{"compound": "4H-SiC", "space_group": "P63mc", "system": "B on C's site next to Cl on C's site, 4H polytype, charge -1, spin 1/2, on the hexagonal site of C and the quasi-cubic site of C, about C1 symmetry, nucleus: Si with 4 C at 1.88 to 1.90 Å and 1 Si at 2.65 Å, 2.65 Å from the atom with the most spin", "method": "DD-PBE0 on HSE06 geometries", "remark": "rough, as it's sensitive to the k-mesh; the isotropic part lacks core polarization", "²⁹Si Fermi contact term [MHz]": -29.4, "²⁹Si dipolar hyperfine coupling T (A∥ = a_iso + 2T) [MHz]": -1.27}
{"compound": "alpha-quartz SiO2", "space_group": "P3221", "system": "B on Si's site next to Hf on Si's site, charge 0, spin 1/2, about C1 symmetry, nucleus: Si with 4 O at 1.60 to 1.62 Å, 3.35 Å from the atom with the most spin", "method": "PBEsol on HSE06 geometries", "remark": "the isotropic part lacks core polarization", "²⁹Si Fermi contact term [MHz]": 1.04, "²⁹Si dipolar hyperfine coupling T (A∥ = a_iso + 2T) [MHz]": -0.30}
{"compound": "silicon", "system": "Mg at an interstitial site, charge +1, spin 1/2, about Td symmetry, nucleus: Si with 4 Si at 2.35 to 2.36 Å, 9.74 Å from the atom with the most spin, mean of 12 alike", "method": "r²SCAN on HSE06 geometries", "remark": "probably depends on the cell's size; sensitive to the k-mesh; the isotropic part lacks core polarization", "²⁹Si Fermi contact term [MHz]": -4.04, "²⁹Si dipolar hyperfine coupling T (A∥ = a_iso + 2T) [MHz]": -0.28}